Simulation summary

F-43m GaSb(111)B on R-3 ZnGeO3(0001), fit 2 / r²SCAN+rVV10 / ideal work of separation 1.01 J/m² / shortest film–substrate distance 1.95 Å / interface dipole Δ 0.623 eV
C15 PrPt2(111)/hexagonal Mo2GaC(0001) stack / r²SCAN+rVV10 / ideal work of separation 3.65 J/m² / shortest film–substrate distance 2.57 Å / contact potential difference V_CPD -0.532 eV
Cu(001)/Ta-terminated TaN(10−12) (tungsten carbide structure) / r²SCAN+rVV10 / ideal work of separation 3.81 J/m² / work of adhesion (capped at twice the metal surface energy) 3.81 J/m² / wetting angle θ 27.8 ° / equilibrium interfacial distance d0 1.78 Å
413 MAX phase AlTi4N3(0001)/orthorhombic CaZrO3(001) stack / r²SCAN+rVV10 / shortest film–substrate distance 2.02 Å / interface dipole Δ 2.67 eV
rhombohedral MgAl2Se4(0001)/orthorhombic Ca2SnO4(010) stack / r²SCAN+rVV10 with HSE06 band edges / valence band offset ΔEv (positive if lower in the substrate) 1.83 eV / conduction band offset ΔEc (positive if lower in the substrate) -0.689 eV
InOBr/GaGeTe heterobilayer / r²SCAN+rVV10 with HSE06 band edges (remark: this method failed a lab check: barrier for holes) / valence band offset ΔEv (positive if lower in the top layer) 2.58 eV
tetragonal TiAl(101)/cubic Ca3SnO(110) interface / r²SCAN+rVV10 with HSE06 band edges (remark: this method failed a lab check: a barrier's change between two metals on one substrate) / ΦBn 0.685 eV / ΦBp -0.444 eV
rhombohedral MoB2(10-14)/hexagonal Ru(10-10) stack / r²SCAN+rVV10 / ideal work of separation 4.64 J/m² / shortest film–substrate distance 2.16 Å / contact potential difference V_CPD 0.0208 eV
low-BaSi2O5(100)/high-temperature BaSiO3(001) stack / r²SCAN+rVV10 / ideal work of separation 0.804 J/m² / shortest film–substrate distance 2.53 Å / interface dipole Δ -0.704 eV
layered hexagonal MgMoN2(10-12)/rhombohedral BaTiO3(11-20) stack / r²SCAN+rVV10 / ideal work of separation 1.50 J/m² / shortest film–substrate distance 1.93 Å / interface dipole Δ 0.866 eV
trigonal SrZn2P2(10-11)/tetragonal SnO2(100) stack / r²SCAN+rVV10 / ideal work of separation 0.856 J/m² / shortest film–substrate distance 2.09 Å / interface dipole Δ -1.91 eV
monolayer ZrS3 on Co(0001) / r²SCAN+rVV10 with HSE06 band edges (remark: the sheet didn't stay whole; this method failed a lab check: a barrier's change between two contacts, against spectra) / ΦBn 0.153 eV / ΦBp 1.87 eV
cubic Rb2O(111)/hexagonal BaNiO3(10-10) stack / r²SCAN+rVV10 with HSE06 band edges / valence band offset ΔEv (positive if lower in the substrate) 1.71 eV / conduction band offset ΔEc (positive if lower in the substrate) 1.26 eV
P63/mmc Hf(10-11) on P63/mmc Be(10-10), fit 2 / r²SCAN+rVV10 / ideal work of separation 3.77 J/m² / shortest film–substrate distance 2.42 Å / contact potential difference V_CPD -0.539 eV
P-3m1 BaMg2Sb2(0001) on P42/mnm SnO2(100) / r²SCAN+rVV10 with HSE06 band edges / valence band offset ΔEv (positive if lower in the substrate) 3.24 eV / conduction band offset ΔEc (positive if lower in the substrate) 1.56 eV
P63/mmc Mg(0001) on I4/m Ti4O5(001) / r²SCAN+rVV10 / ideal work of separation 1.03 J/m² / shortest film–substrate distance 2.15 Å / contact potential difference V_CPD 1.83 eV